First-principles data

Cu4Au (I4/m, tetragonal), (110) face, slab thickness = 16.5 Å
functional: hybrid DFT (HSE06)
computed energy gap: 0.00 eV

BaB6 (Pm-3m, cubic), (311) face, slab thickness = 5.1 Å
functional: DFT (r2SCAN)
remark: doubtful: the gap is so narrow that the bands may be crossed or inverted
computed energy gap: 0.12 eV

Al2ScSi2 (P-3m1, trigonal)
functional: rev-vdW-DF2
computed energy gap: 0.00 eV

Ga2PSb (C2/m), (010) surface, 7.3 Å film
functional: hybrid DFT (HSE06)
computed energy gap: 0.00 eV

Bi2AcLi2K (P-3m1, trigonal), (11-20) face, slab thickness = 7.3 Å
functional: hybrid DFT (HSE06)
computed energy gap: 0.95 eV

Cs4Rb4ZnHgBi4 (C2/m)
functional: hybrid DFT (HSE06)
computed energy gap: 0.85 eV

Pb3S2Se (P21/m), (010) surface, 9.0 Å film
functional: hybrid DFT (HSE06)
remark: doubtful: the cells may differ in a second way, such as a distortion that only some of them made, so their differences needn't come from the stated change
computed energy gap: 1.42 eV

hexagonal perovskite Ta4Ba5O15
functional: DD-PBE0
computed energy gap: 4.83 eV
observed: optical gap = 4.06 eV (undoped)

IrMn3 (Pm-3m, cubic), (111) face, slab thickness = 4.1 Å
functional: PBEsol+DMFT
computed energy gap: 0.00 eV
observed: bulk IrMn3 (L12 (AuCu3 type), Pm-3m): band gap = 0 eV (metallic, no gap)

RhFe5, (100) thin film, around 13 angstroms thick, outermost iron swapped out for copper
functional: hybrid DFT (HSE06)
computed energy gap: 0.00 eV

Cu3AgPd2, (101) thin film, film thickness ~8 Å, {310}-oriented with respect to the parent cubic axes, Li in place of the outermost Cu
functional: hybrid DFT (HSE06)
computed energy gap: 0.00 eV

PdLaSb2, (100) thin film, around 9 angstroms thick, outermost antimony swapped out for arsenic
functional: hybrid DFT (HSE06)
computed energy gap: 0.00 eV